Computed values

Formula; Symmetry; Functional; ΔH_f [eV/atom]
CsRbHfO3; Cmcm; r²SCAN+rVV10; -2.73
Ba(OH)F; Pmn2_1; r2SCAN; -2.72
Rb2LiAlH6; Fm-3m; rev-vdW-DF2; -0.32
Tl2Cu2ThTe4; C2/m; r²SCAN+rVV10; -0.63